{"compound": "one Nb atom adsorbed on two epitaxial Nb monolayers constrained to the in-plane lattice of their Ta(110) substrate", "method": "r²SCAN+rVV10", "remark": "functionals disagree on its spin; the added element's arrangement is assumed", "nearest-neighbor Nb distance at the saddle point of the minimum-barrier hop [Å]": 2.48, "transition-state height above the clean surface's topmost atom, for the lowest-barrier hop [Å]": 1.87, "Bader charge at the saddle point of the lowest-barrier hop [e]": -0.06, "absolute Hirshfeld spin moment of the adatom at the saddle point of the easiest hop [μB]": 1.29}
{"compound": "single Co adatom on the Nb(110) surface", "method": "r²SCAN+rVV10", "remark": "functionals disagree on its spin", "adatom–Nb bond length (shortest) at the most stable site [Å]": 2.47, "adatom height at the lowest-energy site, relative to the outermost atom of the clean surface [Å]": 1.75, "QTAIM (Bader) charge at the minimum-energy site [e]": -0.52, "magnitude of the adatom's Hirshfeld magnetic moment (spin only) at the lowest-energy site [μB]": 1.79}
{"compound": "one Mo atom adsorbed on two Nb monolayers grown pseudomorphically on W(110)", "method": "r²SCAN+rVV10", "remark": "the added element's arrangement is assumed", "nearest-neighbor Nb distance at the saddle point of the minimum-barrier hop [Å]": 2.39, "transition-state height above the clean surface's topmost atom, for the lowest-barrier hop [Å]": 1.79, "Bader charge at the saddle point of the lowest-barrier hop [e]": -0.38, "absolute Hirshfeld spin moment of the adatom at the saddle point of the easiest hop [μB]": 0.63}
{"compound": "one Cu atom adsorbed on two Nb monolayers grown pseudomorphically on Mo(110)", "method": "r²SCAN+rVV10", "remark": "the added element's arrangement is assumed", "nearest-neighbor Nb distance at the saddle point of the minimum-barrier hop [Å]": 2.53, "transition-state height above the clean surface's topmost atom, for the lowest-barrier hop [Å]": 2.06, "Bader charge at the saddle point of the lowest-barrier hop [e]": -0.39, "absolute Hirshfeld spin moment of the adatom at the saddle point of the easiest hop [μB]": 0.00}